Simulation summary

a learned potential (on structures that it relaxed and DFT didn't) run on Li2MgF4 (space group P4122), ion: Li, by: vacancy, directions: 3 finished: migration barrier for Li by vacancies in all three directions, by a learned potential = 0.66 eV